DD-RSH-CAM run on ZrO2 (space group P42/nmc), Ga on Zr's site finished: displacement of the Ga atom from the lattice site (charge +1) = 0.22 Å